Relaxed structures from a DFT study of the ligand transfer O* + SOCl2 → O-SOCl* + Cl*, which hands Cl to a top Sc atom (originally bonded to 5 O) on bare bixbyite Sc2O3(111)

They can include metastable forms and reference structures, such as a clean host or a free molecule. Learned potentials proposed many of the starting structures, and made any amorphous part.

A slab (Cl2O73SSc48), relaxed in r2SCAN+rVV10 with the first 34 atoms held:
124
Lattice="13.8763 0 0 6.9381 12.0172 0 0 0 25" pbc="T T F"
O 6.898 2.085 6
O 8.621 4.931 6
O 5.295 5.001 6
O 10.243 1.831 6.31
O 3.403 2.231 6.31
O 7.169 7.955 6.31
O 14.059 1.939 6.417
O 8.526 10.889 6.417
O 19.044 11.206 6.417
O 15.714 4.765 6.463
O 10.146 8.044 6.463
O 15.769 11.226 6.463
Sc 6.938 4.006 6.727
Sc 1.949 0.896 6.787
Sc 12.126 1.24 6.786
Sc 6.74 9.881 6.786
Sc 5.207 1.409 6.898
Sc 10.053 3.804 6.898
Sc 5.555 6.804 6.898
Sc 8.414 1.132 7.011
Sc 13.979 3.92 7.026
Sc 3.711 4.165 7.011
Sc 8.689 6.721 7.011
Sc 10.282 9.968 7.026
Sc 17.368 10.146 7.026
O 13.538 6.071 7.293
Sc 15.597 6.64 7.262
Sc 11.828 7.207 7.261
O 15.726 8.689 7.293
O 12.365 9.275 7.293
Sc 14.204 10.188 7.261
O 12.027 3.328 7.557
O 18.856 8.752 7.557
O 10.745 11.954 7.557
O 6.596 0.078 7.725
O 10.501 5.683 7.736
O 3.71 6.258 7.74
O 5.374 3.078 8.004
O 8.517 3.118 7.985
O 6.92 5.824 7.988
O 12.236 0.858 8.791
O 1.579 0.998 8.792
O 7.026 10.134 8.807
O 14.206 3.93 9.045
O 10.154 9.762 9.046
O 17.271 10.341 9.045
O 8.816 0.728 9.17
O 3.153 4.013 9.201
O 8.834 7.301 9.208
O 15.413 6.783 9.284
O 12.038 7.3 9.27
O 14.176 9.961 9.274
Sc 12.359 2.898 9.583
Sc 13.554 5.872 9.601
Sc 15.885 8.824 9.646
Sc 19.059 9.256 9.577
Sc 12.183 9.361 9.588
Sc 10.194 11.861 9.557
Sc 0.012 0.005 9.796
Sc 6.934 0.012 9.772
Sc 10.405 6.031 9.77
Sc 17.334 6.001 9.777
Sc 7.254 6.125 9.923
Sc 10.608 0.184 9.95
Sc 1.762 2.746 10.01
Sc 8.625 2.671 9.965
Sc 4.944 3.186 9.97
Sc 8.411 9.131 10.047
O 8.789 4.755 10.242
O 6.628 2.025 10.321
O 5.39 5.225 10.296
O 11.992 11.292 10.343
O 11.96 4.754 10.373
O 17.661 7.996 10.376
O 3.566 1.675 10.531
O 10.623 2.248 10.539
O 6.62 8.049 10.562
O 13.791 1.869 10.786
O 19.309 10.969 10.843
O 8.614 11.162 10.82
O 12.279 8.89 11.55
O 13.891 6.191 11.566
O 15.462 8.987 11.611
O 17.084 5.753 11.825
O 10.281 6.388 11.821
O 14.213 11.896 11.791
O 10.068 0.008 11.894
O 1.943 3.276 12.009
O 8.435 2.839 12.112
O 8.705 8.791 12.131
O 5.098 3.31 12.309
Sc 9.006 4.799 12.27
Sc 5.149 5.335 12.3
O 7.254 5.878 12.276
Sc 6.686 1.77 12.4
Sc 3.474 1.905 12.539
Sc 12.121 5.292 12.547
Sc 12.437 10.884 12.501
Sc 10.378 2.025 12.648
Sc 6.916 7.812 12.579
Sc 17.08 7.889 12.552
Sc 15.248 5.219 12.676
Sc 10.774 8.202 12.687
Sc 18.672 11.236 12.721
Sc 14.045 2.151 12.78
Sc 13.885 8.025 12.823
Sc 15.572 10.705 12.831
Sc 8.861 10.849 12.827
O 5.037 0.77 13.059
O 12.224 1.155 13.145
O 10.658 3.968 13.075
O 5.086 7.252 13.058
O 1.774 0.842 13.157
O 10.635 10.213 13.23
O 13.63 4.07 13.259
O 17.407 9.811 13.327
O 15.517 7.025 13.564
O 12.187 7.087 13.558
O 13.869 9.914 13.573
O 6.656 10.197 13.613
Cl 8.648 0.925 14.424
O 7.223 8.201 14.827
S 6.727 9.573 15.027
Cl 8.482 10.623 15.707

A slab (Cl2O73SSc48), relaxed in r2SCAN+rVV10 with the first 34 atoms held:
124
Lattice="13.8763 0 0 6.9381 12.0172 0 0 0 25" pbc="T T F"
O 6.898 2.085 6
O 8.621 4.931 6
O 5.295 5.001 6
O 10.243 1.831 6.31
O 3.403 2.231 6.31
O 7.169 7.955 6.31
O 14.059 1.939 6.417
O 8.526 10.889 6.417
O 19.044 11.206 6.417
O 15.714 4.765 6.463
O 10.146 8.044 6.463
O 15.769 11.226 6.463
Sc 6.938 4.006 6.727
Sc 1.949 0.896 6.787
Sc 12.126 1.24 6.786
Sc 6.74 9.881 6.786
Sc 5.207 1.409 6.898
Sc 10.053 3.804 6.898
Sc 5.555 6.804 6.898
Sc 8.414 1.132 7.011
Sc 13.979 3.92 7.026
Sc 3.711 4.165 7.011
Sc 8.689 6.721 7.011
Sc 10.282 9.968 7.026
Sc 17.368 10.146 7.026
O 13.538 6.071 7.293
Sc 15.597 6.64 7.262
Sc 11.828 7.207 7.261
O 15.726 8.689 7.293
O 12.365 9.275 7.293
Sc 14.204 10.188 7.261
O 12.027 3.328 7.557
O 18.856 8.752 7.557
O 10.745 11.954 7.557
O 6.598 0.079 7.728
O 10.51 5.677 7.728
O 3.71 6.253 7.74
O 5.374 3.079 8.005
O 8.512 3.117 7.976
O 6.917 5.826 7.992
O 12.228 0.876 8.81
O 1.571 1.015 8.801
O 7.012 10.158 8.787
O 10.172 9.761 9.033
O 17.249 10.349 9.044
O 14.206 3.902 9.055
O 8.82 0.728 9.194
O 3.153 4.01 9.212
O 8.842 7.293 9.179
O 15.418 6.772 9.282
O 12.041 7.297 9.271
O 14.174 9.958 9.272
Sc 12.36 2.889 9.597
Sc 13.556 5.868 9.596
Sc 15.883 8.819 9.639
Sc 19.048 9.282 9.558
Sc 12.189 9.36 9.592
Sc 10.198 11.855 9.56
Sc 6.938 0.005 9.777
Sc 3.475 6.004 9.78
Sc 10.408 6.022 9.76
Sc 6.935 12.009 9.813
Sc 8.601 2.68 9.933
Sc 7.255 6.157 9.942
Sc 10.627 0.166 10.022
Sc 1.78 2.733 9.994
Sc 4.957 3.197 9.977
Sc 8.429 9.123 9.997
O 8.785 4.766 10.239
O 6.627 2.019 10.317
O 5.406 5.232 10.296
O 11.967 4.742 10.362
O 17.663 7.995 10.369
O 11.99 11.287 10.361
O 3.585 1.674 10.521
O 6.603 8.092 10.517
O 10.594 2.249 10.563
O 19.254 10.993 10.81
O 8.606 11.14 10.772
O 13.774 1.848 10.883
O 13.898 6.196 11.554
O 12.297 8.893 11.555
O 15.461 8.984 11.602
O 17.112 5.748 11.829
O 10.328 6.347 11.812
O 14.243 11.89 11.79
O 10.19 0.028 12.017
O 1.997 3.273 12.037
O 8.801 8.68 11.997
O 8.393 2.882 12.1
O 5.132 3.308 12.308
Sc 8.991 4.873 12.262
Sc 5.229 5.364 12.312
O 7.279 5.964 12.261
Sc 6.68 1.76 12.404
Sc 3.534 1.858 12.535
Sc 12.124 5.282 12.539
Sc 17.094 7.84 12.531
Sc 6.848 8.081 12.527
Sc 12.407 10.854 12.536
Sc 10.164 2.058 12.598
Sc 15.268 5.251 12.667
Sc 10.775 8.202 12.668
Sc 14.295 2.231 12.806
Sc 13.883 8.024 12.824
Sc 15.588 10.692 12.808
Sc 8.717 10.759 12.769
Sc 18.816 10.97 12.827
O 1.864 0.793 13.097
O 5.076 0.75 13.089
O 10.644 3.938 13.087
O 5.105 7.254 13.08
O 6.769 10.067 13.129
O 13.664 4.09 13.248
O 17.413 9.733 13.284
O 10.585 10.166 13.252
O 12.161 1.246 13.504
O 15.52 7.023 13.563
O 12.201 7.066 13.551
O 13.888 9.915 13.576
Cl 8.565 0.989 14.432
S 12.38 1.536 15.021
O 13.808 1.807 15.147
Cl 19.019 11.502 15.676
